DFT results

SnOS(001) surface (space group P213), 5.7 Å thick film / HSE06@PBE / calculated direct gap Eg,dir 1.454 eV
Tl2VCS (space group P-6m2) / r2SCAN meta-GGA / total magnetic moment per atom 0.2 μB per atom
rutile SnO2 (space group P42/mnm), (001) surface, 4.8 Å film / HSE06@PBE / ionisation energy 7.6 eV [experiment: SnO2 (P42/mnm): ionisation energy = 7.9 eV]
rock-salt LiCl (space group Fm-3m), (110) surface, 8.9 Å film / DFT (PBE) / E_vac − E_CBM 1.6 eV
K4ZnCSe(11-20) surface (space group R3m), 13.8 Å thick film / DFT (PBE) / E_surf 0.3 J/m2
fcc Pt / DFT (PBE) (remark: doubtful) / DOS within ~0.4 eV of EF 1.476 states/eV per atom
Sn3SSe3Te2, sheet / DFT-LDA (remark: doubtful) / ionisation energy 5.6 eV
BaN2 (space group C2/c), (010) surface, 6.5 Å film / optB88-vdW / DOS within ~0.2 eV of EF 0.607 states/eV per atom
Ge3Si3N8 (space group R3), C on the N site (C_N) (next to 2 Ge and 1 Si), site fraction 1/16 / HSE06@PBE / calculated highest occupied to lowest unoccupied eigenvalue gap 2.256 eV / M_tot per cell 1 μ_B / max. atomic spin moment ms 0.233 μ_B
Ni3Sn (space group P63/mmc), Pb on the Sn site (Pb_Sn), site fraction 1/6 / r2SCAN meta-GGA / DOS within ~0.4 eV of EF 0.732 states/eV per atom
GeCrTe3, nanosheet / HSE06 hybrid DFT / ionisation energy 5.3 eV
scheelite-type NaO4I(001) surface, 8.5 Å thick film / r2SCAN meta-GGA / E_surf 0.2 J/m2